Calculated properties

r2SCAN+rVV10 predicts that monoclinic Ca3 O9 Tl4 (C2/m, monoclinic) has an atomic volume of 13.8 Å3/atom.
r²SCAN predicts that Ca6ZrO8 (Fm-3m) has an atomic volume of 14.5 Å3/atom.